DFT results

1. SnSi3C4 (Amm2): r2SCAN electron band mass 0.29 mₑ
2. K2Li2TeSe3 (P3m1), external pressure of 0.5 GPa: GLLB-SC electron band mass 0.47 mₑ
3. anatase TiO2 (I4_1/amd): PBE electron band mass 0.58 mₑ; vs experiment: electron mass 1 m_e (anatase, smallest effective mass, slightly oxygen-deficient)
4. molybdenum sulfide MoS2, freestanding sheet, uniaxial strain εxx = +1%, x ∥ shortest lattice vector: LDA electron band mass 0.44 mₑ
5. Mg3SeTe2 (I-4m2): PBEsol electron band mass 0.19 mₑ
6. sodium bismuth oxide NaBiO2 (R-3m): LDA electron band mass 0.34 mₑ
7. W3MoTe8 (P-6m2): rev-vdW-DF2 electron band mass 0.47 mₑ
8. Y2PF3 (Cmmm): rVV10 electron band mass 0.81 mₑ